Formula & Space group & Method & net magnetic moment μ [μB per atom] \\
\hline
LiIrZn₂ & #225 & r2SCAN & 0.00 \\
LiMn₄AlAs₄ & #121 & r2SCAN & 0.00 \\
CsBSe₃ & #14 & r2SCAN & 0.00 \\
YMg₂Cr₃S₈ & #166 & r2SCAN & 0.00 \\
Hg₂OF₂ & #63 & r2SCAN & 0.00 \\
La₃Fe₄O₁₂ & #25 & r2SCAN+U & 0.00 \\
NbVF₆ & #2 & r2SCAN+U & 0.50 \\
LiNi₂AlO₄ & #65 & r2SCAN & 0.00 \\
NaCaSb & Pnma & r2SCAN+rVV10 & 0.00 \\
CsRbPt & #62 & r2SCAN & 0.00 \\
Sc2Pt2In & Immm & r2SCAN & 0.00 \\
LiBiF4 & I41/a & r2SCAN & 0.00 \\
Cs2LiCuCl4 & C2 & r2SCAN & 0.00 \\
ScRu2Be3 & P6/mmm & PBE & 0.00 \\
ThCuSi & P63/mmc & r2SCAN & 0.15 \\
ThGe₂O₆ & #12 & r2SCAN+rVV10 & 0.00 \\